First-principles data

Compound; Space group; System; Theory; Result
intermetallic Hf3Nb4Pt; P4mm, tetragonal; -; r2SCAN; volume 18.9 Å³ per atom
BaMo3Te3; P63/m; compare: mixture; PBEsol; "volume in PBEsol 25.07 Å³ per atom; formation energy in PBEsol -0.615 eV per atom"